Compound	Theory	Remark	Rate constant kex(25 °C) per path for exchange with a surface atom [s⁻¹]	Rate constant kex(100 °C) per path for exchange with a surface atom [s⁻¹]	Rate constant kex(250 °C) per path for exchange with a surface atom [s⁻¹]	Rate constant kex(400 °C) per path for exchange with a surface atom [s⁻¹]
isolated Au adatom on Cu(100) under 1.5% biaxial compressive strain	transition-state theory on PBEsol with r2SCAN+rVV10's prefactor	not checked against measurements; the prefactor is assumed, and may be tenfold off	8e-07	0.0040	65	14000